DFT (r2SCAN) gives an O atom (bonded to 1 In and 2 Ga; 2.17 Å from the defect) at an O vacancy (charge +2; the missing O was bonded to 4 Ga; nearest metals Ga at 2.2 Å, Ga at 2.2 Å, Ga at 2.5 Å, Ga at 2.7 Å and Ga at 3.5 Å) in amorphous indium-gallium oxide (1:5 In:Ga) (remark: not checked against measurements; a learned potential made the glass; without the cell's charged background, about 0.2 eV higher per unit of positive charge; with the core hole its sign may differ) an initial-state contribution to the O 1s binding energy shift from the average over O atoms in the defect-free film of 0.38 eV and a change in the atom's initial-state O 1s binding energy on introducing the defect of 0.87 eV. DFT (r2SCAN) predicts that a Ga atom (bonded to 5 O; 2.97 Å from the defect) at an O vacancy holding one H (charge -1; as H on metal; the missing O was bonded to 3 In and 1 Ga; nearest metals Ga at 1.9 Å, In at 2.6 Å, In at 2.7 Å, In at 3.1 Å and Ga at 3.2 Å) in amorphous InGaZnO4 with a low mass density of 5.53 g cm⁻³ (remark: such values missed their lab check; a learned potential made the glass; metals trap two of the electrons, and in HSE06 such forms are almost never as stable as charge +1; includes a lasting rearrangement of the glass) has a gallium-71 quadrupolar coupling C_Q of 24.1 MHz and an EFG asymmetry parameter η of 0.53. transition-state theory on PBE0-D3(BJ) gives the gas-phase reaction Ga(iPr)3 + H2O → Ga(iPr)2(OH) + C3H8 (remark: not checked against measurements; the barrier from the reactants' complex may be much higher) a common logarithm of the pseudo-unimolecular rate constant in s⁻¹ at 200 °C with the co-reactant at 100 Pa of -1.4, a common logarithm of the pseudo-unimolecular rate constant in s⁻¹ at 300 °C with the co-reactant at 100 Pa of -0.7 and a common logarithm of the pseudo-unimolecular rate constant in s⁻¹ at 400 °C with the co-reactant at 100 Pa of -0.2. rev-vdW-DF2 gives the elementary step CCHCH2CCCH2CHC* + O* → CCHCH2CCCHCHC* + OH* on Ir(211) (remark: not checked against measurements) a reaction energy with each species adsorbed separately of -0.44 eV. rev-vdW-DF2 predicts that SOCl2 on a distorted clean cubic TaN(100) surface (coverage 0.65 per nm², reacted: split into SO (on Ta) and 2 × Cl (on Ta), 2 S-Cl bonds opened) (remark: distant slab atoms move, so it may depend on the cell's size; the thin slab distorts; the surface is metastable, as it has a lower form) has a shortest O_ads–Ta_surf bond distance of 1.97 angstrom. harmonic transition-state theory on r2SCAN+rVV10//rev-vdW-DF2 predicts that the reaction Al(CH3)2ClI* + ScI2* → Al(CH3)ClI* + Sc(CH3)I2* on the Al/Sc-terminated Al3Sc(111) surface (remark: the same calculation in rev-vdW-DF2 missed its lab check on barriers; close to its periodic image, so may depend on the cell's size; the barrier may be too low, as DFT didn't follow the whole path; only an estimate, as no saddle converged) has a common logarithm of the rate constant of the back reaction in s⁻¹ per site, at 300 °C and unit coverages of -2.1. binary-encounter-Bethe (BEB) theory on Hartree-Fock orbitals with an ωB97M-V threshold predicts that gaseous GaHI2 (name: hydridodiiodogallium) (remark: not checked against measurements) has a total electron impact ionisation cross-section at 10 eV of 0.0940 Å², a total electron impact ionisation cross-section at 12 eV of 1.31 Å², a total electron impact ionisation cross-section at 15 eV of 3.97 Å², a total electron impact ionisation cross-section at 20 eV of 7.49 Å², a total electron impact ionisation cross-section at 30 eV of 11.3 Å² and a total electron impact ionisation cross-section at 50 eV of 13.4 Å². HSE06-D3(BJ)//r2SCAN+rVV10 gives bis(ethylcyclopentadienyl)ruthenium adsorbed on a full inhibitor layer of aniline (bound by aniline + OH* → C6H6N* + H2O; 4.5 per nm²) on amorphous Al2O3 surface bearing 7.2 OH groups per nm² (supercell area of 1.11 nm²) (remark: not checked against measurements; one patch of a glass that a learned potential made; the slab has a lower form) a molecular E_ads, negative for exothermic adsorption of -0.73 eV. DFT (r2SCAN) gives an O atom (bonded to 1 Ga and 2 Zn; 2.69 Å from the defect) at interstitial H (charge -1; as a hydroxyl; nearest metals Ga at 2.3 Å, Zn at 2.5 Å, Ga at 2.8 Å, Zn at 2.8 Å and Ga at 2.9 Å) in amorphous indium gallium zinc oxide with an atomic ratio of In:Ga:Zn = 1:3:2 (remark: such values missed their lab check; a learned potential made the glass; metals trap two of the electrons, and in HSE06 such forms are almost never as stable as charge +1) a C_Q(¹⁷O) of 5.83 MHz and an EFG asymmetry parameter η of 0.52. a collision-limit estimate on ωB97M(2)//PBE0-D3(BJ) gives the gas-phase reaction Be(NMe2)2 → Be(NMe2) + NMe2 (remark: not checked against measurements) an upper bound on log10(k∞/s⁻¹) at 200 °C of -26.9, an upper bound on log10(k∞/s⁻¹) at 300 °C of -18.8 and an upper bound on log10(k∞/s⁻¹) at 400 °C of -13.0. ωB97X-D3(BJ) predicts that gaseous MoF(OH) (name: fluoro(hydroxo)molybdenum) has a Mo Hirshfeld charge of 0.55 e, a F Hirshfeld charge of -0.32 e, a net Hirshfeld charge of the hydroxide ligand of -0.23 e, a Hirshfeld spin population on the Mo atom of 3.79, a Hirshfeld spin population on the F atom of 0.10 and a Hirshfeld Nα − Nβ for the hydroxo ligand of 0.11. DFT (r2SCAN) predicts that interstitial H at the coincidence interface of tetragonal MoSi2(110) with Ti(0001) (0.71 nm² of interface per solute atom, supercell with 4:9 surface cells, rotation angle 0.1°, in-plane strains in Ti of 2.8% and 2.5%) (remark: this method missed its lab check; an idealized interface, with no sites tried inside the Ti; the conductor would break within itself first) has a Rice-Wang change in work of separation per solute atom, solute on the Ti fracture surface (negative if embrittling) of -0.53 eV and a change in the Griffith work of interfacial separation due to the solute (solute on the Ti fracture surface) of -0.12 J/m2. PBE0-D3(BJ)/SMD//B3LYP-D4 with 12 explicit outer waters gives the aqueous equilibrium [SbF(OH)5]⁻ + HF ⇌ [SbF2(OH)4]⁻ + H2O (remark: not checked against measurements, and ωB97M-V/SMD's mean absolute error on binding constants is 1.8 log units) a log Keq at 25 °C of 4.2. PBEsol (partly with r2SCAN force constants) + 3- and 4-phonon and isotope scattering gives zinc(II) oxide (ZnO) (remark: not checked against measurements) a mode-averaged phonon scattering rate at 300 K for a frequency of 1.5 THz of 13 ns⁻¹, a mode-averaged phonon scattering rate at 300 K for a frequency of 2 THz of 22 ns⁻¹, a mode-averaged phonon scattering rate at 300 K for a frequency of 3 THz of 77 ns⁻¹ and a mode-averaged phonon scattering rate at 300 K for a frequency of 4 THz of 120 ns⁻¹. optB88-vdW//rev-vdW-DF2 gives cyclo[CH2CH2CHCHCH]* → CpH* + H* on Co(0001) (remark: not checked against measurements) a reaction energy with each species adsorbed separately of -0.28 eV. LAK on r2SCAN geometries gives a Zn atom (bonded to 4 O at 1.87 to 2.05 Å) in amorphous gallium-zinc oxide (1:2 Ga:Zn) (pristine structure from quench run 1) (remark: such values missed their lab check; a learned potential made the glass) a ⁶⁷Zn quadrupole coupling C_Q (eQV_zz/h) of -22.8 MHz. DFT-PBEsol predicts that TiIrGe [Pnma, No. 62] (at the r2SCAN equilibrium geometry, lattice constants ordered b < a < c) has an a-axis ρ₀λ figure of merit in the constant-mean-free-path approximation of 21.9 ×10⁻¹⁶ Ω m², a (ρ₀λ)_b, constant mean free path of 19.8 ×10⁻¹⁶ Ω m², a c-axis ρ₀λ figure of merit in the constant-mean-free-path approximation of 12.5 ×10⁻¹⁶ Ω m² and a resistivity-mean free path product ρλ in the constant-λ approximation (from the orientationally averaged conductivity) of 17.0 ×10⁻¹⁶ Ω m². ωB97M-V//ωB97X-D3(BJ) gives the dissociative (e,2e) reaction of gas-phase SiF2 leading to neutral SiF and the F⁺ ion (remark: not checked against measurements) a minimum energy thermochemically required for the reaction at 0 K of 24.10 eV. scalar-relativistic r2SCAN predicts that the yttrium–tungsten neutral-atom pair in isolation (screened-to-unscreened ratio of the internuclear potential, for the lowest state found) (remark: not checked against measurements; lacks spin-orbit coupling, which matters here) has a screening function Φ(R = 1.1 Å) of 0.00366, a screening function Φ(R = 1.2 Å) of 0.00250, a screening function Φ(R = 1.3 Å) of 0.00169, a screening function Φ(R = 1.4 Å) of 0.00111, a screening function Φ(R = 1.5 Å) of 0.000701 and a screening function Φ(R = 1.6 Å) of 0.000422. r2SCAN molecular dynamics gives one impact of a neutral 14.3 eV Xe atom on uncovered Pt(111) substrate (45° off-normal incidence, aimed along a line 1.30 Å from one top-layer Pt atom and 0.93 Å from another, substrate temperature 0 K, at the instant of maximum force on the projectile) (remark: one trajectory, not a mean) an instantaneous force on the projectile of 20.1 eV/Å, a projectile distance to the closest platinum atom of 2.03 angstrom, a projectile depth below the topmost host atom (negative if above) of -1.67 angstrom and an E_kin,proj of 7.62 eV. hybrid DFT (HSE06) gives an interstitial O atom (O_i) in silicon (Si) (ground-state configuration in each charge state) a ΔEf (q = 0) at a hydrostatic volume change ΔV/V0 = -1.5% of 116 meV, a ΔEf (q = 0) at a hydrostatic volume change ΔV/V0 = +1.5% of -114 meV, a formation energy relative to the unstrained crystal at -2% biaxial strain in the (001) plane, most stable orientation, defect charge 0 of 191 meV, a formation energy relative to the unstrained crystal at +2% biaxial strain in the (001) plane, most stable orientation, defect charge 0 of -190 meV, a change in defect formation energy at -1% strain under uniaxial stress along [110] for charge state 0, most favorable orientation of -9 meV and a change in defect formation energy at +1% strain under uniaxial stress along [110] for charge state 0, most favorable orientation of -98 meV. rev-vdW-DF2//r2SCAN+rVV10 gives H2O adsorbed on a full inhibitor layer of aniline (bound by aniline + OH* → C6H6N* + H2O; 4.2 per nm²) on OH-covered Cu2O(100) (5.6 bridging OH per nm²), a model for native Cu oxide (supercell area of 1.43 nm²) (remark: r2SCAN+rVV10 missed its lab check on layers' densities and losses) a molecular E_ads, negative for exothermic adsorption of -0.39 eV. r2SCAN+rVV10 gives a 5-atom Co cluster on Al(111) (unreacted with the surface) (remark: this method missed its lab check; rests on an intact structure that is metastable against reacting with the surface) an energy of the heaped or upright form less the flat-lying form of 0.54 eV. r2SCAN-D4//ωB97X-D3(BJ) predicts that gaseous Ru(CO)3 (name: tricarbonylruthenium) (remark: not checked against measurements) has a vertical ionisation energy (VIE) of 8.23 eV, an adiabatic IE of 7.69 eV, a vertical electron affinity of 1.64 eV, an electron affinity E(optimized neutral) − E(optimized anion) of 2.00 eV and a vertical detachment energy of the anion of 2.26 eV. ωB97M-V//ωB97X-D3(BJ) predicts that gaseous CoH2⁻ (anion of: cobalt dihydride) has a multiplicity of the most stable spin state of 3. r2SCAN+rVV10//rev-vdW-DF2 gives dissociation of adsorbed CH3O into CH3* and O* on Si-terminated t-MoSi2(112) (tetragonal) (remark: not checked against measurements) a reaction energy with each species adsorbed separately of -1.01 eV. DFT (r2SCAN) predicts that F migration by the interstitial mechanism in monoclinic HfO2 [P21/c] (path: the lowest for long-range travel within one plane, charge -1) (remark: not checked against measurements) has an energy barrier to migration with the cell volume changed hydrostatically by -1.5% of 1.732 eV, an energy barrier to migration with the cell volume changed hydrostatically by +1.5% of 1.287 eV, a migration energy at -1% strain under uniaxial stress along [100] of 1.619 eV and a migration energy at +1% strain under uniaxial stress along [100] of 1.396 eV. RPBE//rev-vdW-DF2 predicts that Ru(cod)(CO)2 adsorbed on Ru(0001) (cod: 1,5-cyclooctadiene) (remark: the same calculation in rev-vdW-DF2 missed its lab check) has a formation energy w.r.t. Ru(s) + CH4(g) + H2O(g) + H2(g) of 12.24 eV. BEEF-vdW on rescaled rev-vdW-DF2 geometries gives nickel replacing one host atom in the outermost plane of the palladium (100) surface (remark: the same calculation in rev-vdW-DF2 missed its lab check on pure metals; magnetic, but relaxed without spin) an E_f(Ni_Pd) referenced to solid Pd and FM bulk Ni of 0.37 eV. RPBE//rev-vdW-DF2 predicts that the reaction MoO2(acac)2* → MoO(acac)2* + O* on Mo(110) precovered with 9.1 H per nm² (1.75 nm² cell, acac: acetylacetonate) (remark: the barrier may be too high, as the path starts above the reactants' lowest state; only an estimate, as no saddle converged) has a forward activation barrier from the adsorbed reactant of 0.81 eV and a TS energy vs. gas-phase reactant of -1.41 eV. r2SCAN+rVV10 predicts that the reaction Si-O + H2O → Si-OH + H-O of one molecule with one Si-O bond in amorphous CaMgSi2O6 (at one 1.68 Å bond picked as typical, with the attacked Si bonded to 4 O, and the leaving O to 2 Si and 1 Ca at angles of 89° and 124° to the bond, with the molecule beside it, before it reacts) (remark: a learned potential made the glass; other bonds change too) has an atoms-in-molecules (AIM) charge on the Si undergoing attack of 3.22 e, a Bader effective charge of the departing O atom of -1.66 e, a Bader charge of the oxygen from the molecule of -1.38 e and an atoms-in-molecules (AIM) net charge of the transferred hydrogen of 0.66 e. a mean-field microkinetic model on RPBE//rev-vdW-DF2 (worse than guessing on published processes) predicts that three-step thermal ALD of TiAl on aluminum-terminated γ-phase TiAl(110) with TiI4, AlI3 and H2 dosed in that order (doses: 10 Pa for 2 s then 100 Pa for 10 s then 100 Pa for 10 s, with 5 s purges) (remark: this model missed its lab check; saturation is unsure, as dense layers rebuild the surface; no growth of TiAl; that may be false, as this functional puts deposition too far uphill; not yet steady) has a net Al loading per cycle at T = 100 °C of 0.00 atoms/nm² and a net Ti loading per cycle at T = 100 °C of 0.00 atoms/nm².